Calculated properties

Compound & Space group & Functional & Result \\
\hline
BaAl$_2$As$_2$ & P2$_1$/c & hybrid DFT (HSE06) & calculated minimum vertical gap between the valence and conduction bands 1.68 eV; calculated band gap with SOC 1.51 eV \\
BiZn$_2$O$_2$(PO$_4$) & Pnma & DFT (r2SCAN) & calculated density 6.32 g/cm³; energy above the convex hull of competing phases 11 meV/atom; cohesion energy 4.46 eV per atom \\
Hf3Ni4Sb4 & I-42m & DFT (r2SCAN) & total magnetic moment per atom 0.00 μB per atom \\
Ag$_4$Au$_9$ & Fm-3m & DFT (r2SCAN) & average volume per atom 17.9 Å³ per atom \\